Within HSE06, Si5 Sn1 [I-4m2] (uniaxially strained by +3.6% along [110]) is found to have a calculated minimum direct band gap of 0.750 eV.
Within HSE06, Fe1 Na1 O3 [R-3] is found to have a calculated minimum direct band gap of 2.843 eV and a maximum atom-resolved spin moment of 2.721 μ_B.
K2N3Br [P4/mbm] was studied in LDA, where its calculated minimum direct band gap equals 3.545 eV.
Within CAM-B3LYP, Be1 Ga1 Nb1 Os1 [F-43m] is found to have a calculated minimum direct band gap of 3.099 eV.
Al3 As2 P1 [P3m1] was studied in PBEsol, where its calculated minimum direct band gap equals 2.089 eV.
Within HSE06, C2 Li1 Lu1 O6 [R-3] (uniaxially strained by +2.4% along [0001]) is found to have a calculated minimum direct band gap of 7.087 eV.
Within HSE06, CsAuCdSe2 [Cmme] (+0.75% biaxial strain in the (001) plane) is found to have a calculated minimum direct band gap of 3.180 eV.
ZnAl2O4 spinel (-1% (110) biaxial strain) was studied in MS-PBEl, where its calculated minimum direct band gap equals 4.327 eV.
Hf2 Nb1 S12 V5 [P1] ((001) biaxial strain, ε∥ = +3.6%, ε⊥ = 0) was studied in PBEsol, where its calculated minimum direct band gap equals 0.560 eV.
Within HSEsol+SOC, CaGeF6 [R-3] (on the lattice of SrGeF6) (remark: doubtful) is found to have a calculated minimum direct band gap of 8.729 eV.
Within TPSSh, Au1 Rb3 S1 Se1 [R3c] is found to have a calculated minimum direct band gap of 3.081 eV.
LaMoN3 [Pmc21] (+1.6% uniaxial strain along [010], other dimensions held) was studied in HSE06, where its calculated minimum direct band gap equals 2.314 eV.
Bi1 O2 S1 Sc1 [P4mm] was studied in r2SCAN, where its calculated minimum direct band gap equals 2.874 eV.
Within GW (G0W0 from PBE), O7 Sc2 Ti2 [C2/m] is found to have a calculated minimum direct band gap of 5.951 eV.
Within PBEsol, Ag1 Ga1 S4 Sn1 [I-4] is found to have a calculated minimum direct band gap of 1.346 eV.
wurtzite-stannite Cu2ZnSiS4 (uniaxially strained by +0.75% along [001]) was studied in HSE06, where its calculated minimum direct band gap equals 2.702 eV. Measurements on unstrained Cu2ZnSiS4 (wurtz-stannite, Pmn21) find a smallest direct gap of 3.48 eV (single crystal, E parallel to c, extrapolated to 0 K, piezoreflectance).